First-principles data

Task: estimate the hybrid DFT (HSE06) result for La-doped m-HfO2 (P21/c, 12.5% cation substitution, charge-compensating vacancies at 3.12% of O sites, dopants sequentially filling neighboring cation planes normal to the polar-phase b axis) (supercell of Hf28La4O62, σ_ij = 0 for all components) (remark: not checked against measurements).
Answer: smallest pseudocubic lattice constant 5.203 Å, intermediate pseudocubic lattice constant 5.208 Å and largest of the three pseudocubic cell lengths 5.345 Å